DFT results

barium boride BaB₆ (Pm3̄m); optB88-vdW; elastic constant C33 385 GPa; elastic constant C44 108 GPa; elastic constant C66 108 GPa
fluorite ThO₂; B3LYP; elastic constant C33 365 GPa; elastic constant C44 72.4 GPa; elastic constant C66 72.4 GPa; vs measured: C44 79.7 GPa (cubic, single crystal, 298 K)
MnB4 (P21/c); r²SCAN+D4; elastic constant C33 547 GPa; elastic constant C44 261 GPa; elastic constant C66 250 GPa
V₂AlC MAX phase; PBE0; elastic constant C33 352 GPa; elastic constant C44 165 GPa; elastic constant C66 152 GPa